Within HSE06, Cl substituting for O (next to 1 Co, 1 Cu and 2 Ni) in CuCoNiO4 (space group Imma) (1 in 16) (remark: doubtful: the cells may be in different spin or electronic states, so their differences needn't come from the stated change) is found to have a maximum local spin moment of 1.478 μ_B.
Within MACE-MPA-0 (machine-learned potential), Ta2MoCo9 (space group P-3m1) is found to have a compression modulus of 229 GPa.
Within r2SCAN, NbAlF5 (space group No. 12) is found to have a theoretical band gap E_g of 0.00 eV.
a (11-20)-oriented ScAgGa surface (space group No. 194) (4.4 Å film) was studied in r2SCAN, where its surface formation energy equals 1.28 J/m2.
A (001) film of Cr3Co (about 8 Å thick ({110} on the underlying cubic axes), with Cu for the outermost Co) was studied in LDA (remark: doubtful), where its density of states within about 0.2 eV of the Fermi energy equals 1.107 states/eV per atom, its DOS spin polarization near E_F equals 29.23 % and its maximum local spin moment equals 1.962 μ_B.
CdSbO3 (space group No. 146) was studied in PBEsol, where its C44 equals 28.36 GPa, its maximum zone-centre phonon frequency ω_max of the modelled cell equals 634.5 cm^-1 and its ν (Hill average) equals 0.371.
W2RuIr4Cu (space group No. 156) was studied in MACE-MPA-0 (machine-learned potential), where its formation energy per atom equals -0.07 eV per atom.
Within r2SCAN+SOC, a (110)-oriented CaLaS2 surface (space group No. 123) (17.2 Å film) is found to have a surface formation energy of 0.59 J/m2.